Calculated properties

[DFT-LDA] SnCdSeTe, sheet: DOS near EF (about ±0.2 eV) = 0.231 states/eV per atom
[HSE06@PBE] alpha-GeTe, (11-20) plane strained biaxially by +0.8%: computed band gap = 0.60 eV [measured: unstrained GeTe (R3m): optical gap = 0.8 eV (crystalline, approximate absorption edge, probably Burstein-shifted above the true gap)]